We ran HSE12s on the neutral N interstitial in VNi6In (space group P4/mmm, tetragonal) (supercell of 32 atoms) and found that its electronic DOS in a window of about ±0.4 eV centered on the Fermi energy is 0.418 states/eV per atom.
When MgZn2Cd3S2Se4 (space group Cm, monoclinic) is calculated with HSE06 hybrid DFT, the mixing enthalpy with respect to Cm MgZn5S2Se4 and Cm MgCd5S2Se4 is 1.844 meV per atom.
When CdHgZnSe3 (space group Cm) is calculated with PET-OMat-S (machine-learned potential), the lowest Γ-point phonon frequency excluding acoustic modes (imaginary reported as negative) is 30.52 cm-1.
When the (100) surface of MnNiCu2 (space group I4/mmm) (3.5 Å film) is calculated with HSE06 hybrid DFT (remark: doubtful: it includes the strain energy of another functional's geometry), the γ_surf is 1.48 J/m^2.
We ran N12 on a neutral Co vacancy in Ta2CoAl3 (space group R-3m) (24-atom cell, from the pure elements) and found that its defect formation energy is 2.45 eV.
When Al2In2AsSb3 (space group C2, monoclinic) is calculated with MACE-MPA-0 (machine-learned potential), the atomic volume is 31.0 Å³ per atom.
When Ti2VTa3Ge3 (space group Amm2) is calculated with r2SCAN meta-GGA, the volumetric mass density is 10.48 g/cc, the ⟨d_NN⟩ is 2.570 Å, the a is 3.515 Å, the b lattice parameter is 11.92 Å, the cell length c is 6.866 Å and the mean Ti–neighbor distance (12 nearest neighbors) is 2.868 Å.
When a thin film exposing the (100) face of HfRhPtIn (about 8 Å thick, with gallium in place of the outermost indium) is calculated with HSE06 hybrid DFT, the electronic DOS in a window of about ±0.2 eV centered on the Fermi energy is 0.399 states/eV per atom.